With transition-state theory on rev-vdW-DF2//r²SCAN+rVV10, we obtain for dimethylbis(methylcyclopentadienyl)hafnium adsorbed on a full inhibitor layer of acetic acid (bound by AcOH → C2H3O2* + ½ H2; 7.4 per nm²) on bare W(110) (1.48 nm² cell, gas at 10 Pa) (remark: not checked against measurements; its electronic state is in doubt; with estimated vibrations) a log10 of the equilibrium fractional coverage by the intact molecule at 250 °C, ignoring reactions of -11.6.
Calculations on triisobutylaluminium adsorbed on clean (111) surface of copper (A = 1.48 nm², P = 10 Pa) with transition-state theory on rev-vdW-DF2//r²SCAN+rVV10 (remark: this method missed its lab check on desorption) yield a log10 of the equilibrium fractional coverage by the intact molecule at 250 °C, ignoring reactions of -1.1.
Calculations on ZrCl4 adsorbed on a full inhibitor layer of (dimethylamino)trimethylsilane (bound by SiMe3(NMe2) + H* → SiC3H9* + C2H7N; 2.5 per nm²), less one molecule per cell, on OH-terminated amorphous HfO2 (6.7 OH nm⁻²) (A = 1.19 nm², P = 10 Pa) with transition-state theory on optB88-vdW//r²SCAN+rVV10 (remark: not checked against measurements; one patch of a glass that a learned potential made; with estimated vibrations) yield a log10 of the equilibrium fractional coverage by the intact molecule at 250 °C, ignoring reactions of 0.0.
With transition-state theory on optB88-vdW//r²SCAN+rVV10, we obtain for bis(cyclopentadienyl)nickel adsorbed on a full inhibitor layer of (dimethylamino)trimethylsilane (bound by SiMe3(NMe2) → SiC5H14N* + ½ H2; 1.9 per nm²), less one molecule per cell, on bare Ru(0001) (1.57 nm² cell, gas at 10 Pa) (remark: not checked against measurements; with estimated vibrations) a log10 of the equilibrium fractional coverage by the intact molecule at 250 °C, ignoring reactions of 0.0.
With transition-state theory on HSE06-D3(BJ)//r²SCAN+rVV10, we obtain for triisobutylaluminium adsorbed on a full inhibitor layer of (dimethylamino)trimethylsilane (bound by SiMe3(NMe2) + H* → SiC3H9* + C2H7N; 0.7 per nm²) on SiOCH, modeled as methylated amorphous SiO2 with 2.8 Si-CH3 and 1.4 OH per nm² (A = 1.45 nm², P = 10 Pa) (remark: not checked against measurements; one patch of a glass that a learned potential made; the slab may have a lower form; with estimated vibrations) a log10 of the equilibrium fractional coverage by the intact molecule at 250 °C, ignoring reactions of -6.9.
Calculations on bis(ethylcyclopentadienyl)ruthenium adsorbed on a full inhibitor layer of phenol (bound by phenol → C6H5O* + H*; 1.7 per nm²), less one molecule per cell, on amorphous Si3N4 with 4.3 NH2 and 4.3 NH per nm² (1.16 nm² cell, gas at 10 Pa) with transition-state theory on ωB97M-V//r²SCAN+rVV10 (remark: not checked against measurements; one patch of a glass that a learned potential made; the slab has a lower form; with estimated vibrations) yield a log10 of the equilibrium fractional coverage by the intact molecule at 250 °C, ignoring reactions of -2.1.
Calculations on tris(cyclopentadienyl)lanthanum adsorbed on a full inhibitor layer of aniline (bound by aniline → C6H6N* + ½ H2; 4.5 per nm²), less one molecule per cell, on clean TiN(100) (A = 1.78 nm², P = 10 Pa) with transition-state theory on optB88-vdW//r²SCAN+rVV10 (remark: not checked against measurements; with estimated vibrations) yield a log10 of the equilibrium fractional coverage by the intact molecule at 250 °C, ignoring reactions of -2.9.
With transition-state theory on HSE06-D3(BJ)//r²SCAN+rVV10, we obtain for MoCl5 adsorbed on a full inhibitor layer of butylphosphonic acid (bound by BuPO3H2 + OH* → PC4H10O3* + H2O; 3.4 per nm²), less one molecule per cell, on amorphous MoO3 with 4.1 OH/nm² (model of the native oxide on Mo) (A = 1.46 nm², P = 10 Pa) (remark: not checked against measurements; one patch of a glass that a learned potential made; the reference layer relaxed to a lower form; with estimated vibrations) a log10 of the equilibrium fractional coverage by the intact molecule at 400 °C, ignoring reactions of -5.6.